At the RPBE//rev-vdW-DF2 level, SiH2N(C(CH3)(NCH3))(CH3)* on Ru(10-15) (remark: the same calculation in rev-vdW-DF2 missed its lab check; some starts fell apart, so it may be short-lived) shows a formation energy relative to CH4(g), NH3(g), SiH4(g) and H2(g) of 2.97 eV. According to r²SCAN+rVV10//rev-vdW-DF2, the Mo(CH3)Cl adsorbate on Mo(110) (remark: the same calculation in rev-vdW-DF2 missed its lab check) has a formation energy ΔE_f with respect to solid molybdenum and gaseous CH4, HCl and H2 of -1.17 eV. At the r²SCAN level, N on O's site in amorphous InGaZnO4 (cooled at 3 K/ps) (at an O site originally bonded to Ga at 1.85 Å, Zn at 1.97 Å, Zn at 2.14 Å, In at 2.21 Å, Fermi level at the conduction band minimum, against ½N2 and ½O2) (remark: a learned potential made the glass; not checked against measurements, and a related check on crystals missed; a single hole may be bound too weakly; one site in one model) shows a formation energy of the defect in the 0 charge state of 4.54 eV. At the RPBE//rev-vdW-DF2 level, the CH3CH2C(O)CHCCHC adsorbate on Ir(211) (remark: the same calculation in rev-vdW-DF2 missed its lab check) shows a ΔE_form with CH4, H2O and H2 gases as the energy reference of 8.15 eV. At the HSE06 (relaxed in HSE06) level, self-trapped holes (peroxide, charge state +2) in amorphous Ga-Zn-O (Ga:Zn = 1:2) (on atoms within a few Å of an O site at the top of the valence band, originally bonded to Zn at 1.89 Å, Zn at 1.94 Å, Zn at 1.96 Å, Zn at 1.97 Å, Fermi level at the conduction band minimum, against the perfect film) (remark: a learned potential made the glass; not checked against measurements, and a related check on crystals missed; one site in one model) shows a formation energy of the defect in the +2 charge state of 4.92 eV. According to r²SCAN+rVV10//rev-vdW-DF2, the OOH adsorbate on Rh(111) (remark: the same calculation in rev-vdW-DF2 missed its lab check; a bond is so stretched that an adsorbate may be little more than its pieces; some starts fell apart, so it may be short-lived; the slab's lower magnetic state isn't used) has a reaction energy of formation from gaseous H2O and gaseous H2 of 3.22 eV. According to optB88-vdW//rev-vdW-DF2, atomic P adsorbed on Al/Ir-terminated IrAl(110) (remark: the same calculation in rev-vdW-DF2 missed its lab check) has a reaction energy of formation from gaseous PH3 and gaseous H2 of -1.25 eV. According to r²SCAN+rVV10//rev-vdW-DF2, Si-terminated hexagonal MoSi2(10-11) with adsorbed SiClCH3 (remark: the same calculation in rev-vdW-DF2 missed its lab check) has a formation energy relative to CH4(g), SiH4(g), HCl(g) and H2(g) of -1.64 eV.